With HSEsol, we obtain for F₆SbTl (space group R-3, no. 148) a CBM effective mass of 0.96 mₑ.